{"compound": "a-InGaZnO4 (cooling rate 270 K/ps)", "system": "Zn atom (bonded to 5 O; 3.98 Å from the defect) at interstitial H (charge -1; as H on metal; nearest metals Ga at 1.8 Å, Zn at 1.8 Å, Zn at 2.0 Å, Ga at 2.7 Å and In at 3.5 Å)", "method": "r²SCAN", "remark": "such values missed their lab check; a learned potential made the glass; usually not the lowest form at this charge; the sign means little, as η is near 1", "⁶⁷Zn quadrupole coupling constant (C_Q) [MHz]": 17.2, "EFG asymmetry parameter η": 0.95}